Within r²SCAN, interstitial fluorine in amorphous InGaZnO4 quenched at 270 K/ps (charge -1, as a fluoride ion, with F bonded to In at 2.17 Å, In at 2.17 Å, Zn at 2.27 Å) (remark: a learned potential made the glass) is found to have a highest defect-mode frequency in the harmonic, fixed-host approximation of 398 cm^-1 and a net Bader charge of that fluorine atom of -0.78 e.